First-principles data

* anatase-type SnO2 (I41/amd), on the lattice of ZrO2: DFT-PBEsol (remark: doubtful) directionally averaged hole effective mass (harmonic mean) 4.860 m0